Within hybrid DFT (HSE06), the complex formed by an arsenic-on-gallium antisite defect and boron substituting for gallium in GaAs (charge +1, spin 1/2, about Cs symmetry, nucleus: As with 4 As at 2.49 to 2.65 Å, part of the defect, 2.65 Å from the atom with the most spin) (remark: the isotropic part lacks core polarization; in a test radical the isotropic part was over 25% off the all-electron value) is found to have a ⁷⁵As isotropic hfcc of 2461 MHz and a ⁷⁵As anisotropic hyperfine constant b (A∥ = a + 2b) of -19.3 MHz.